First-principles data

DFT (r2SCAN) predicts that NaAuO2 (Cmcm) has an energy spacing of the two uppermost valence bands of 0.01 eV.